Relaxed structures from a DFT study of interstitial O near the interface of amorphous HfO2 on monolayer WSe2

They can include metastable forms and reference structures, such as a clean host or a free molecule. Learned potentials proposed many of the starting structures, and made any amorphous part.

A periodic cell (H8Hf50O105Se32W16, charge -2), relaxed in r2SCAN+rVV10:
211
Lattice="13.1978 0 0 0 11.4296 0 0 0 20.1295" pbc="T T T"
Se 8.57 0.562 1.54
Se 6.888 3.413 1.514
Se 10.231 3.417 1.54
Se 5.199 6.278 1.536
Se 8.553 6.315 1.524
Se 11.854 6.286 1.549
Se 1.917 0.554 1.603
Se 5.223 0.591 1.58
Se 11.86 0.574 1.592
Se 0.291 3.414 1.568
Se 3.555 3.389 1.578
Se 1.92 6.293 1.572
Se 0.289 9.147 1.58
Se 3.553 9.17 1.593
Se 6.908 9.165 1.56
Se 10.219 9.159 1.567
W 5.244 2.493 3.227
W 8.559 2.477 3.185
W 11.842 2.476 3.248
W 0.276 5.326 3.228
W 3.558 5.31 3.209
W 6.896 5.328 3.163
W 10.197 5.331 3.195
W 5.231 8.199 3.193
W 8.555 8.205 3.211
W 11.844 8.181 3.237
W 6.906 11.069 3.215
W 10.201 11.055 3.241
W 1.923 2.458 3.262
W 1.931 8.19 3.253
W 0.286 11.037 3.278
W 3.585 11.053 3.261
Se 6.931 3.443 4.838
Se 5.233 6.255 4.801
Se 8.531 6.28 4.846
Se 1.94 0.559 4.945
Se 5.265 0.593 4.901
Se 8.545 0.594 4.889
Se 11.831 0.579 4.933
Se 0.275 3.441 4.917
Se 3.583 3.423 4.905
Se 10.173 3.442 4.879
Se 1.92 6.27 4.888
Se 11.822 6.272 4.899
Se 0.283 9.123 4.934
Se 3.606 9.128 4.912
Se 6.89 9.148 4.867
Se 10.191 9.141 4.904
H 5.333 7.337 6.919
O 5.56 3.635 7.329
H 8.383 7.151 7.421
H 2.623 5.525 7.476
H 0.29 0.326 7.599
O 3.339 6.159 7.64
O 5.844 6.961 7.643
O 0.932 2.05 7.73
O 13.181 10.845 7.755
O 10.884 2.566 7.851
O 8.392 7.841 8.094
O 2.666 9.4 8.189
O 4.136 0.938 8.34
Hf 5.827 2.073 8.508
O 13.084 4.992 8.479
O 0.877 7.68 8.534
O 7.765 1.492 8.632
Hf 12.667 3.102 8.62
Hf 5.049 5.128 8.567
O 6.111 10.322 8.929
Hf 2.41 1.946 9.037
O 3.232 3.808 8.965
O 11.816 8.595 8.976
O 10.639 6.252 9.193
Hf 2.788 7.498 9.157
Hf 0.496 9.633 9.173
Hf 6.568 8.134 9.313
Hf 3.971 10.433 9.285
Hf 9.937 2.085 9.451
Hf 9.966 8.116 9.501
Hf 12.699 6.596 9.619
O 4.57 8.448 9.586
O 2.099 0.052 9.804
O 5.81 3.631 9.809
O 8.771 3.784 9.842
O 9.748 11.391 9.773
O 6.391 6.177 9.855
O 8.238 9.236 10.047
Hf 7.629 11.291 9.991
O 11.855 1.368 10.11
O 0.918 2.961 10.179
O 3.951 5.909 10.217
O 11.343 3.635 10.368
O 5.964 1.272 10.517
O 1.601 6.27 10.585
O 2.127 9.096 10.614
Hf 2.573 4.358 10.949
Hf 9.974 5.131 10.899
O 13.029 10.629 10.958
O 3.258 2.257 11.082
Hf 7.265 3.086 11.078
O 9.11 7.014 11.171
O 13.085 8.057 11.202
O 10.547 9.101 11.32
O 4.214 10.728 11.349
Hf 11.136 11.2 11.293
O 8.45 1.4 11.357
O 11.752 5.989 11.496
O 6.397 8.044 11.543
Hf 5.357 6.163 11.721
Hf 12.761 2.708 11.777
O 7.075 10.532 11.817
Hf 1.741 11.016 11.826
Hf 1.701 7.78 12.143
O 6.776 4.762 12.189
Hf 8.482 8.823 12.175
Hf 4.57 1.357 12.277
O 4.029 4.634 12.341
O 9.242 3.942 12.422
O 1.05 4.259 12.352
O 3.796 7.828 12.424
O 11.242 1.385 12.561
Hf 5.253 9.423 12.594
O 0.786 1.271 12.656
Hf 11.683 7.691 12.68
O 6.433 2.281 12.856
O 9.389 10.688 13
O 3.04 0.293 13.241
O 1.438 9.535 13.178
Hf 7.686 0.572 13.258
O 11.945 3.747 13.342
O 0.446 7.173 13.631
O 5.617 11.369 13.607
O 9.769 8.141 13.666
O 7.149 8.945 13.779
O 11.995 9.484 13.774
Hf 7.86 4.128 13.902
O 5.284 6.341 13.93
O 3.747 2.533 13.954
Hf 0.148 5.092 14.087
O 8.041 6.165 14.113
O 8.609 2.147 14.243
Hf 10.594 2.466 14.168
O 11.457 6.212 14.166
Hf 1.959 1.571 14.423
Hf 4.239 4.416 14.391
O 2.64 5.681 14.456
O 4.773 9.053 14.596
O 0.811 3.189 14.833
Hf 10.309 9.987 14.833
O 10.694 0.592 15.043
Hf 6.666 7.458 15.011
O 6.192 4.015 15.054
Hf 0.393 9.358 15.113
O 9.614 4.303 15.208
Hf 9.781 6.493 15.194
Hf 3.518 7.358 15.167
O 7.675 11.32 15.206
O 1.251 11.282 15.406
Hf 5.617 10.738 15.54
O 2.231 8.734 15.78
O 11.521 2.664 16.062
O 13.176 5.19 16.106
O 10.249 8.312 16.078
O 12.015 10.174 16.237
O 5.193 7.06 16.317
O 7.952 6.899 16.45
O 2.341 2.086 16.473
O 6.033 1.204 16.627
O 4.175 4.079 16.557
O 13.18 7.857 16.626
O 6.569 9.344 16.641
O 4.019 11.098 16.8
Hf 0.243 3.258 16.861
O 9.598 10.715 16.942
Hf 11.438 0.618 16.998
Hf 8.231 0.849 16.969
O 8.072 2.938 16.974
Hf 6.135 3.406 17.014
O 2.947 6.578 16.98
Hf 10.094 3.762 17.239
O 10.171 5.884 17.18
Hf 1.924 0.149 17.366
O 0.095 1.21 17.559
Hf 12.405 6.215 17.795
Hf 1.729 8.002 17.787
O 9.965 1.697 17.878
Hf 10.613 9.053 17.905
O 6.448 5.135 18.028
Hf 3.18 3.124 18.084
O 11.913 4.173 18.116
Hf 4.705 6.412 18.13
Hf 8.13 6.419 18.305
O 1.399 9.944 18.28
Hf 5.035 0.533 18.403
O 1.387 3.752 18.385
O 7.279 0.045 18.531
Hf 6.94 9.405 18.565
O 5.194 2.601 18.652
O 8.789 8.431 18.677
O 3.087 1.126 18.792
O 0.818 6.612 18.844
O 11.529 10.731 18.777
O 6.396 7.462 18.891
O 11.425 7.602 18.858
O 3.64 8.028 18.894
O 8.988 4.586 18.951
O 3.569 4.992 19.145
H 4.115 8.865 19.142
H 12.448 10.589 19.054
H 2.647 5.315 19.218
O 5.181 10.128 19.207
H 8.396 3.973 19.406

A periodic cell (H8Hf50O105Se32W16), relaxed in r2SCAN+rVV10:
211
Lattice="13.1978 0 0 0 11.4296 0 0 0 20.1295" pbc="T T T"
Se 8.617 0.67 1.536
Se 6.92 3.51 1.536
Se 5.223 6.358 1.535
Se 8.594 6.39 1.526
Se 1.946 0.655 1.624
Se 5.239 0.693 1.577
Se 11.891 0.666 1.604
Se 0.322 3.515 1.591
Se 3.58 3.486 1.602
Se 10.271 3.513 1.558
Se 1.953 6.385 1.602
Se 11.894 6.376 1.587
Se 0.316 9.238 1.598
Se 3.558 9.286 1.586
Se 6.946 9.262 1.599
Se 10.261 9.253 1.57
W 5.266 2.586 3.241
W 8.602 2.57 3.199
W 3.601 5.408 3.235
W 6.927 5.438 3.175
W 10.227 5.421 3.218
W 5.206 8.28 3.18
W 8.63 8.271 3.222
W 6.938 11.226 3.211
W 1.95 2.558 3.284
W 11.875 2.57 3.267
W 0.311 5.418 3.263
W 1.964 8.296 3.268
W 11.873 8.281 3.26
W 0.315 11.128 3.292
W 3.618 11.15 3.278
W 10.228 11.146 3.252
Se 6.89 9.255 4.738
Se 6.964 3.548 4.84
Se 5.271 6.38 4.829
Se 5.303 0.701 4.928
Se 8.582 0.694 4.904
Se 11.861 0.668 4.944
Se 0.305 3.53 4.947
Se 3.609 3.521 4.921
Se 10.209 3.533 4.901
Se 1.959 6.374 4.911
Se 8.563 6.365 4.865
Se 11.853 6.369 4.925
Se 3.632 9.229 4.928
Se 10.223 9.24 4.93
Se 1.968 0.653 4.959
Se 0.315 9.218 4.951
O 6.748 9.281 6.397
H 5.776 6.833 7.074
O 5.468 3.433 7.256
H 2.742 5.646 7.305
H 8.536 6.91 7.369
H 0.386 0.367 7.545
O 3.51 6.084 7.697
O 0.147 10.866 7.706
O 0.972 2.089 7.762
O 11.018 2.508 7.823
O 6.088 6.375 7.867
Hf 5.987 1.728 8.108
O 8.473 7.589 8.052
O 2.844 9.389 8.183
O 4.043 0.967 8.251
O 7.998 1.361 8.457
O 13.161 5.05 8.478
O 1.074 7.68 8.547
Hf 12.729 3.179 8.622
Hf 5.013 4.728 8.696
O 11.973 8.637 8.912
O 6.039 11.178 9.001
Hf 2.426 1.896 9.075
O 3.199 3.8 9.12
O 10.743 6.372 9.051
Hf 3.02 7.534 9.128
Hf 0.678 9.66 9.11
Hf 10.052 8.236 9.319
Hf 4.093 10.488 9.278
Hf 9.97 2.018 9.356
O 5.011 8.534 9.369
Hf 6.853 7.494 9.456
O 8.817 3.747 9.606
Hf 12.785 6.689 9.572
O 5.836 2.922 9.701
O 9.914 11.22 9.716
O 8.151 9.186 9.825
O 2.122 11.403 9.789
Hf 7.847 11.218 9.868
O 6.517 5.506 10.138
O 0.88 2.93 10.233
O 4.083 6.016 10.221
O 11.794 1.341 10.278
O 11.348 3.647 10.327
Hf 9.966 5.183 10.618
O 1.655 6.248 10.611
O 2.276 9.043 10.621
O 8.849 7.022 10.763
O 13.091 10.58 10.929
Hf 7.341 3.315 11.007
Hf 2.404 4.371 10.992
O 8.407 1.441 11.091
O 3.212 2.108 11.109
O 13.147 8.03 11.203
O 10.524 8.98 11.223
Hf 11.197 11.105 11.347
O 11.62 6.06 11.421
O 4.281 10.767 11.354
O 6.422 7.837 11.57
O 7.093 10.487 11.673
Hf 12.676 2.652 11.812
Hf 1.742 10.999 11.829
Hf 5.261 6.062 11.88
O 8.906 4.309 12.127
Hf 1.741 7.746 12.139
Hf 8.474 8.735 12.065
O 6.311 1.914 12.294
Hf 4.408 1.294 12.427
O 0.916 4.242 12.385
O 3.8 4.664 12.39
O 3.846 7.799 12.436
O 6.391 4.458 12.483
Hf 5.296 9.364 12.578
O 0.791 1.246 12.658
O 11.286 1.241 12.742
Hf 11.719 7.659 12.665
O 9.395 10.665 12.875
Hf 7.661 0.515 13.113
O 1.395 9.504 13.168
O 11.817 3.71 13.349
O 2.976 0.168 13.369
O 9.76 8.053 13.514
O 0.459 7.114 13.621
O 5.628 11.291 13.602
O 7.163 8.929 13.697
O 11.929 9.535 13.673
O 8.576 2.238 13.807
Hf 7.868 4.214 13.924
O 3.707 2.476 13.994
Hf 0.068 5.053 14.134
O 8.001 6.217 14.087
O 5.243 6.296 14.052
Hf 10.555 2.4 14.248
O 11.465 6.197 14.163
Hf 4.274 4.364 14.435
Hf 1.892 1.527 14.469
O 2.672 5.611 14.58
O 4.808 8.996 14.606
O 0.719 3.134 14.845
Hf 10.243 10.031 14.782
O 6.239 3.87 15.053
O 9.627 4.258 15.139
Hf 6.65 7.524 15.067
Hf 0.351 9.396 15.063
O 7.723 11.334 15.102
Hf 9.769 6.49 15.155
O 10.244 0.651 15.297
Hf 3.506 7.298 15.257
O 1.227 11.24 15.449
Hf 5.642 10.728 15.54
O 2.082 8.609 15.789
O 10.18 8.345 15.943
O 11.941 10.3 16.045
O 11.525 2.596 16.101
O 13.172 5.188 16.16
O 7.96 6.843 16.43
O 5.204 7.103 16.399
O 2.307 2.074 16.486
O 4.229 3.991 16.534
O 6.081 1.135 16.616
O 6.684 9.338 16.578
O 12.916 8.01 16.823
O 4.027 11.063 16.8
Hf 8.321 0.777 16.918
O 8.142 2.862 16.859
Hf 0.258 3.22 16.903
Hf 11.415 0.578 17.139
Hf 6.205 3.386 17.052
O 10.212 5.839 17.1
O 2.961 6.582 17.076
O 9.619 10.602 17.161
Hf 10.109 3.724 17.255
Hf 1.958 0.142 17.412
O 0.1 1.186 17.605
Hf 1.698 8.006 17.837
Hf 10.817 8.914 17.795
Hf 12.388 6.128 17.902
O 9.977 1.687 17.988
O 6.465 5.13 18.031
Hf 3.226 3.11 18.092
O 11.913 4.101 18.168
Hf 4.752 6.468 18.219
Hf 8.182 6.424 18.309
O 1.403 9.949 18.33
Hf 5.098 0.493 18.402
O 1.432 3.761 18.384
O 7.321 0.051 18.517
Hf 7.1 9.424 18.525
O 5.246 2.569 18.647
O 8.883 8.365 18.6
O 11.742 10.555 18.718
O 3.132 1.117 18.792
O 9.014 4.565 18.923
O 0.818 6.611 18.884
O 11.298 7.421 18.937
O 6.474 7.491 18.9
O 3.627 8.079 18.926
H 12.684 10.432 18.941
O 3.638 4.969 19.143
H 4.133 8.91 19.146
H 2.716 5.285 19.232
O 5.283 10.085 19.16
H 8.472 3.973 19.462

A periodic cell (H8Hf50O105Se32W16), relaxed in r2SCAN+rVV10:
211
Lattice="13.1978 0 0 0 11.4296 0 0 0 20.1295" pbc="T T T"
Se 8.653 0.65 1.542
Se 6.969 3.501 1.527
Se 10.316 3.5 1.545
Se 8.639 6.392 1.525
Se 2.006 0.64 1.617
Se 5.307 0.673 1.594
Se 11.946 0.655 1.588
Se 0.377 3.502 1.579
Se 3.639 3.475 1.598
Se 2.008 6.377 1.593
Se 5.278 6.37 1.55
Se 11.948 6.364 1.567
Se 0.377 9.228 1.59
Se 10.305 9.239 1.565
Se 3.636 9.269 1.607
Se 6.998 9.255 1.556
W 5.329 2.582 3.241
W 8.645 2.563 3.192
W 0.362 5.408 3.248
W 3.647 5.4 3.23
W 6.98 5.421 3.172
W 10.285 5.413 3.201
W 5.319 8.3 3.199
W 8.641 8.29 3.21
W 11.928 8.264 3.244
W 10.287 11.138 3.24
W 6.999 11.155 3.222
W 2.003 2.543 3.274
W 11.926 2.557 3.251
W 2.02 8.281 3.266
W 0.369 11.121 3.282
W 3.67 11.143 3.284
Se 7.019 3.537 4.845
Se 5.327 6.374 4.819
Se 8.621 6.366 4.843
Se 5.366 0.687 4.921
Se 8.638 0.679 4.891
Se 11.913 0.66 4.932
Se 0.354 3.519 4.93
Se 3.658 3.51 4.91
Se 10.261 3.525 4.885
Se 2.005 6.361 4.901
Se 11.904 6.358 4.91
Se 0.365 9.209 4.939
Se 3.694 9.218 4.924
Se 6.981 9.234 4.872
Se 10.274 9.226 4.905
Se 2.016 0.645 4.957
H 5.761 6.752 7.028
H 2.765 5.693 7.208
O 5.442 3.468 7.251
H 8.487 7.021 7.321
H 0.353 0.363 7.545
O 3.495 6.11 7.687
O 0.097 10.871 7.723
O 0.957 2.09 7.752
O 11.009 2.49 7.832
O 6.087 6.391 7.866
O 8.404 7.714 7.991
Hf 5.946 1.784 8.105
O 4.011 0.935 8.192
O 2.784 9.386 8.178
O 7.958 1.337 8.44
O 13.117 5.051 8.478
O 1.02 7.676 8.537
Hf 12.719 3.174 8.621
Hf 4.998 4.763 8.706
O 6.062 10.925 8.666
O 11.928 8.646 8.917
Hf 2.425 1.896 9.048
O 10.684 6.383 9.025
O 3.179 3.799 9.108
Hf 2.955 7.509 9.129
Hf 0.621 9.658 9.121
Hf 10.008 8.247 9.316
Hf 3.983 10.459 9.297
Hf 9.97 2.033 9.377
O 4.955 8.53 9.376
Hf 6.82 7.516 9.472
O 8.788 3.744 9.598
Hf 12.735 6.688 9.563
O 5.834 3.061 9.684
O 5.838 0.462 9.806
O 8.124 9.205 9.833
O 9.903 11.238 9.751
O 2.09 11.404 9.78
Hf 7.872 11.236 9.877
O 0.87 2.929 10.229
O 6.483 5.58 10.154
O 4.032 6.002 10.224
O 11.786 1.344 10.302
O 11.314 3.646 10.324
Hf 9.927 5.187 10.6
O 1.619 6.25 10.593
O 2.241 9.032 10.599
O 8.806 7.036 10.734
O 13.081 10.579 10.945
Hf 7.325 3.297 11.019
Hf 2.385 4.376 10.978
O 8.419 1.455 11.103
O 3.214 2.074 11.085
O 13.117 8.03 11.196
O 10.492 8.985 11.225
O 11.575 6.073 11.4
O 4.138 10.68 11.419
Hf 11.197 11.104 11.382
O 6.386 7.855 11.581
O 7.101 10.471 11.69
Hf 12.672 2.649 11.819
Hf 1.753 10.995 11.842
Hf 5.232 6.064 11.883
O 8.872 4.333 12.116
Hf 1.71 7.743 12.137
Hf 8.448 8.743 12.078
O 6.292 1.899 12.28
Hf 4.389 1.276 12.427
O 0.897 4.252 12.377
O 3.772 4.663 12.386
O 3.809 7.781 12.445
O 6.361 4.451 12.483
Hf 5.257 9.349 12.6
O 0.793 1.253 12.653
Hf 11.691 7.661 12.663
O 11.291 1.234 12.768
O 9.385 10.671 12.892
Hf 7.646 0.51 13.12
O 1.381 9.5 13.167
O 11.797 3.712 13.344
O 2.958 0.173 13.401
O 9.741 8.053 13.517
O 0.437 7.109 13.613
O 5.609 11.281 13.6
O 7.148 8.926 13.718
O 11.91 9.538 13.668
O 8.56 2.246 13.793
Hf 7.849 4.221 13.923
O 3.697 2.476 13.979
Hf 0.047 5.052 14.134
O 7.984 6.221 14.09
O 5.226 6.296 14.052
O 11.444 6.196 14.155
Hf 10.538 2.406 14.254
Hf 4.263 4.361 14.43
Hf 1.879 1.535 14.477
O 2.657 5.598 14.588
O 4.78 8.991 14.617
O 0.697 3.139 14.844
Hf 10.223 10.039 14.795
O 6.229 3.871 15.055
O 9.608 4.26 15.136
Hf 6.634 7.522 15.081
Hf 0.332 9.404 15.066
O 7.703 11.337 15.104
Hf 9.754 6.492 15.158
O 10.213 0.662 15.309
Hf 3.483 7.288 15.262
Hf 5.625 10.726 15.547
O 1.209 11.243 15.453
O 2.056 8.6 15.787
O 10.168 8.347 15.945
O 11.925 10.315 16.036
O 11.509 2.6 16.103
O 13.151 5.194 16.16
O 7.948 6.84 16.436
O 5.183 7.095 16.403
O 2.291 2.081 16.485
O 4.218 3.987 16.531
O 6.067 1.134 16.618
O 6.664 9.338 16.585
O 12.89 8.021 16.83
O 4.011 11.067 16.802
Hf 8.308 0.779 16.921
O 8.129 2.863 16.859
Hf 0.243 3.226 16.904
Hf 11.4 0.583 17.144
Hf 6.193 3.392 17.056
O 10.203 5.837 17.097
O 2.942 6.582 17.084
O 9.606 10.6 17.157
Hf 10.094 3.726 17.26
Hf 1.945 0.147 17.414
O 0.086 1.193 17.608
Hf 1.68 8.01 17.841
Hf 10.802 8.912 17.8
Hf 12.371 6.127 17.907
O 9.962 1.688 17.994
O 6.449 5.133 18.036
Hf 3.215 3.116 18.092
O 11.9 4.101 18.171
Hf 4.736 6.475 18.228
Hf 8.167 6.428 18.32
O 1.388 9.955 18.327
Hf 5.085 0.499 18.406
O 1.421 3.774 18.377
O 7.309 0.054 18.521
Hf 7.085 9.429 18.537
O 5.236 2.574 18.648
O 8.869 8.368 18.599
O 11.728 10.555 18.714
O 3.12 1.126 18.79
O 9.001 4.567 18.924
O 0.799 6.618 18.889
O 11.274 7.415 18.941
O 6.459 7.494 18.9
O 3.608 8.086 18.927
H 12.669 10.436 18.945
O 3.629 4.971 19.146
H 4.112 8.918 19.149
H 2.707 5.286 19.24
O 5.265 10.089 19.155
H 8.469 3.977 19.474

A periodic cell (H8Hf50O105Se32W16), relaxed in r2SCAN+rVV10:
211
Lattice="13.1978 0 0 0 11.4296 0 0 0 20.1295" pbc="T T T"
Se 8.677 0.663 1.549
Se 6.991 3.512 1.536
Se 10.338 3.51 1.55
Se 8.662 6.402 1.53
Se 2.034 0.652 1.624
Se 5.332 0.683 1.604
Se 11.971 0.666 1.591
Se 0.403 3.514 1.583
Se 3.668 3.488 1.607
Se 2.036 6.388 1.603
Se 5.304 6.381 1.559
Se 11.975 6.374 1.569
Se 0.405 9.24 1.593
Se 3.664 9.28 1.613
Se 7.021 9.266 1.562
Se 10.329 9.25 1.568
W 8.668 2.576 3.2
W 3.678 5.412 3.24
W 7.004 5.432 3.18
W 10.311 5.424 3.204
W 5.345 8.312 3.209
W 8.666 8.302 3.213
W 11.954 8.275 3.245
W 10.312 11.149 3.243
W 7.025 11.164 3.229
W 2.028 2.556 3.28
W 5.354 2.592 3.251
W 11.951 2.569 3.255
W 0.386 5.417 3.253
W 2.048 8.296 3.271
W 0.394 11.132 3.285
W 3.695 11.152 3.292
Se 5.358 6.39 4.836
Se 8.649 6.377 4.846
Se 5.393 0.695 4.931
Se 8.665 0.689 4.896
Se 11.938 0.671 4.935
Se 0.378 3.53 4.936
Se 3.683 3.519 4.919
Se 10.287 3.538 4.889
Se 7.042 3.55 4.858
Se 2.028 6.375 4.903
Se 11.927 6.37 4.914
Se 0.389 9.22 4.941
Se 3.72 9.23 4.935
Se 7.009 9.244 4.881
Se 10.299 9.237 4.907
Se 2.04 0.656 4.961
H 3.056 5.838 6.932
H 5.974 6.622 7.083
O 5.435 3.415 7.265
H 8.592 7.04 7.3
H 0.378 0.36 7.53
O 0.927 2.079 7.748
O 3.597 6.103 7.69
O 0.145 10.859 7.701
O 10.967 2.49 7.824
O 6.27 6.196 7.901
O 8.476 7.74 7.957
Hf 5.951 1.713 8.11
O 3.982 0.942 8.183
O 2.848 9.309 8.178
O 5.641 8.796 8.316
O 7.961 1.317 8.432
O 13.082 5.025 8.499
O 0.981 7.655 8.501
Hf 12.678 3.146 8.625
Hf 5.017 4.695 8.727
O 11.936 8.67 8.912
Hf 2.394 1.904 9.043
O 10.688 6.401 9.027
O 3.168 3.787 9.113
Hf 2.882 7.446 9.086
Hf 0.624 9.648 9.113
O 5.943 11.302 9.195
Hf 10.027 8.283 9.307
Hf 4.006 10.515 9.258
Hf 9.925 2.011 9.362
Hf 6.916 7.474 9.437
O 8.757 3.735 9.601
Hf 12.712 6.671 9.565
O 4.91 8.46 9.579
O 5.8 2.907 9.707
O 9.892 11.226 9.73
O 2.106 11.394 9.762
O 8.14 9.215 9.854
Hf 7.807 11.238 9.903
O 0.851 2.915 10.224
O 6.474 5.452 10.212
O 4.034 6.003 10.199
O 11.781 1.344 10.263
O 11.286 3.636 10.329
Hf 9.911 5.176 10.586
O 1.608 6.237 10.569
O 2.222 9.024 10.589
O 8.787 7.025 10.681
O 13.073 10.578 10.92
Hf 7.281 3.336 11.03
Hf 2.372 4.362 10.978
O 8.378 1.452 11.09
O 3.186 2.083 11.09
O 13.112 8.014 11.189
O 10.496 8.973 11.227
Hf 11.179 11.106 11.343
O 11.554 6.062 11.403
O 4.199 10.734 11.365
O 6.422 7.833 11.581
O 7.058 10.483 11.703
Hf 12.653 2.643 11.808
Hf 1.736 10.992 11.825
Hf 5.224 6.069 11.872
O 8.837 4.356 12.111
Hf 1.715 7.742 12.123
Hf 8.442 8.741 12.071
O 6.283 1.904 12.295
Hf 4.381 1.278 12.416
O 0.881 4.243 12.369
O 3.751 4.681 12.38
O 3.827 7.801 12.398
O 6.308 4.434 12.547
O 0.772 1.24 12.646
Hf 5.274 9.361 12.589
O 11.262 1.239 12.732
Hf 11.692 7.651 12.66
O 9.367 10.663 12.878
Hf 7.634 0.517 13.13
O 1.377 9.493 13.154
O 11.785 3.708 13.338
O 2.949 0.165 13.375
O 9.736 8.037 13.502
O 0.444 7.09 13.598
O 5.594 11.289 13.61
O 7.149 8.935 13.717
O 11.91 9.521 13.673
O 8.559 2.25 13.787
Hf 7.846 4.222 13.936
O 3.689 2.476 13.972
O 5.219 6.314 14.05
Hf 0.038 5.044 14.128
O 7.978 6.222 14.094
Hf 10.535 2.4 14.247
O 11.443 6.192 14.159
Hf 4.29 4.356 14.412
Hf 1.873 1.531 14.465
O 2.678 5.586 14.595
O 4.782 8.99 14.61
O 0.683 3.126 14.833
Hf 10.225 10.032 14.783
O 6.242 3.882 15.085
O 9.607 4.256 15.139
Hf 6.631 7.526 15.079
Hf 0.332 9.398 15.065
O 7.695 11.35 15.11
Hf 9.749 6.49 15.158
O 10.231 0.648 15.285
Hf 3.488 7.276 15.271
O 1.208 11.238 15.442
Hf 5.617 10.726 15.551
O 2.055 8.59 15.783
O 10.16 8.345 15.938
O 11.925 10.299 16.04
O 11.502 2.596 16.099
O 13.152 5.187 16.154
O 7.944 6.838 16.439
O 5.189 7.094 16.411
O 2.284 2.077 16.474
O 4.222 3.976 16.524
O 6.059 1.131 16.632
O 6.664 9.342 16.588
O 12.892 8.011 16.824
O 4.004 11.062 16.803
Hf 8.3 0.775 16.935
O 8.126 2.858 16.87
Hf 0.24 3.22 16.896
Hf 11.397 0.579 17.133
Hf 6.193 3.394 17.077
O 10.202 5.835 17.095
O 2.945 6.579 17.092
O 9.604 10.601 17.147
Hf 10.091 3.723 17.259
Hf 1.94 0.145 17.407
O 0.081 1.188 17.6
Hf 1.679 8.007 17.841
Hf 10.803 8.911 17.793
Hf 12.372 6.123 17.903
O 9.962 1.682 17.989
Hf 3.211 3.116 18.081
O 6.448 5.135 18.053
O 11.899 4.097 18.166
Hf 4.737 6.477 18.238
Hf 8.17 6.43 18.321
O 1.381 9.952 18.319
Hf 5.077 0.499 18.412
O 1.419 3.775 18.366
O 7.309 0.055 18.535
Hf 7.083 9.429 18.541
O 8.87 8.372 18.595
O 5.226 2.573 18.661
O 11.721 10.555 18.711
O 3.112 1.125 18.783
O 9.004 4.57 18.926
O 0.797 6.616 18.888
O 11.274 7.413 18.933
O 6.461 7.497 18.907
O 3.604 8.088 18.932
H 12.661 10.437 18.942
O 3.628 4.967 19.145
H 2.706 5.283 19.237
H 4.109 8.921 19.151
O 5.262 10.089 19.158
H 8.475 3.983 19.483
